formula & symmetry & theory & result \\
\hline
(130)-oriented LaMg$_{2}$Pd surface & Cmcm, orthorhombic & r2SCAN & E$_{surf}$ 1.0 J m⁻² \\
FeNiSi & Pnma & r2SCAN & bulk modulus B$_{0}$ 173 GPa \\